At the HSE06@PBE level, monoclinic Au4O3S3 (C2) shows a calculated minimum direct energy gap of 1.496 eV.